Within HSE06, MgCdCu3Si in No. 186 (remark: doubtful: it includes the strain energy of another functional's geometry) is found to have a formation energy referenced to the P63/mmc phases of Mg2Cu3Si and Cd2Cu3Si of -11.18 meV atom⁻¹.

MgCd3Cu6Si2 in No. 156 was studied in TM (remark: doubtful: it includes the strain energy of another functional's geometry), where its formation energy referenced to the P63/mmc phases of Mg2Cu3Si and Cd2Cu3Si equals -5.895 meV atom⁻¹.